| Compound | Symmetry | Method | Energy of formation [eV/atom] |
|---|---|---|---|
| U2Ti | P6/mmm | PET-MAD-S 1.6 (machine-learned potential) | -0.03 |